We ran DFT-r2SCAN on BaPdPtGa2 (P4/nmm) and found that its interband ε2 (0.5 eV) is 62, its interband ε2 (0.75 eV) is 46, its interband ε2 (1 eV) is 35, its interband ε2 (1.25 eV) is 26, its interband ε2 (1.5 eV) is 22 and its interband ε2 (2 eV) is 13.

We ran DFT-r2SCAN on tetragonal Ru2IrGa3 (P4/mmm, #123) and found that its interband ε2 (0.5 eV) is 37, its interband ε2 (0.75 eV) is 13, its interband ε2 (1 eV) is 7.6, its interband ε2 (1.25 eV) is 6.4, its interband ε2 (1.5 eV) is 5.7 and its interband ε2 (2 eV) is 8.2.

When tetragonal FeCo2 (I4/mmm, #139) is calculated with DFT-r2SCAN, the interband ε2 (0.5 eV) is 24, the interband ε2 (0.75 eV) is 19, the interband ε2 (1 eV) is 16, the interband ε2 (1.25 eV) is 20, the interband ε2 (1.5 eV) is 16 and the interband ε2 (2 eV) is 14.

When Pt6AuZn5 (Immm) is calculated with DFT-r2SCAN, the interband ε2 (3 eV) is 11 and the interband ε2 (5 eV) is 6.7.

We ran DFT-r2SCAN on monoclinic CaIrZnAl (C2/m, #12) and found that its interband ε2 (3 eV) is 9.9 and its interband ε2 (5 eV) is 4.1.

We ran DFT-r2SCAN on tetragonal Mn2FeGe (P4/mmm, #123) and found that its interband ε2 (0.5 eV) is 38, its interband ε2 (0.75 eV) is 49, its interband ε2 (1 eV) is 43, its interband ε2 (1.25 eV) is 39, its interband ε2 (1.5 eV) is 31 and its interband ε2 (2 eV) is 26.

When tetragonal Sc4HfZn5 (P4/mmm, #123) is calculated with DFT-r2SCAN, the interband ε2 (0.5 eV) is 16, the interband ε2 (0.75 eV) is 5.7, the interband ε2 (1 eV) is 11, the interband ε2 (1.25 eV) is 19, the interband ε2 (1.5 eV) is 23 and the interband ε2 (2 eV) is 19.

We ran DFT-r2SCAN on NbPdGa (I4mm) and found that its interband ε2 (3 eV) is 17 and its interband ε2 (5 eV) is 13.

When tetragonal Hf2TiPd2Al5 (P4/mbm, #127) is calculated with DFT-r2SCAN, the interband ε2 (0.5 eV) is 75, the interband ε2 (0.75 eV) is 47, the interband ε2 (1 eV) is 33, the interband ε2 (1.25 eV) is 31, the interband ε2 (1.5 eV) is 32 and the interband ε2 (2 eV) is 21.

We ran DFT-r2SCAN on Rh2WIn (P4/mmm) and found that its interband ε2 (0.5 eV) is 28, its interband ε2 (0.75 eV) is 32, its interband ε2 (1 eV) is 30, its interband ε2 (1.25 eV) is 33, its interband ε2 (1.5 eV) is 37 and its interband ε2 (2 eV) is 25.

When orthorhombic VMo3P2 (Immm, #71) is calculated with DFT-r2SCAN, the interband ε2 (3 eV) is 22 and the interband ε2 (5 eV) is 12.

We ran DFT-r2SCAN on monoclinic La3MgRh (C2/m, #12) and found that its interband ε2 (3 eV) is 11 and its interband ε2 (5 eV) is 5.6.

When tetragonal YPd14Sb (P4/mmm, #123) is calculated with DFT-r2SCAN, the interband ε2 (0.5 eV) is 115, the interband ε2 (0.75 eV) is 71, the interband ε2 (1 eV) is 47, the interband ε2 (1.25 eV) is 35, the interband ε2 (1.5 eV) is 25 and the interband ε2 (2 eV) is 18.

When K2Ni12As7 (P-6) is calculated with DFT-r2SCAN, the interband ε2 (3 eV) is 8.9 and the interband ε2 (5 eV) is 6.3.

When monoclinic Ba4SnTeBr2 (P2/m, #10) is calculated with r2SCAN+rVV10, the interband ε2 (3 eV) is 3.3 and the interband ε2 (5 eV) is 4.8.

We ran DFT-r2SCAN on La3NiPd2Sn3 (P-62m) and found that its interband ε2 (3 eV) is 15 and its interband ε2 (5 eV) is 8.1.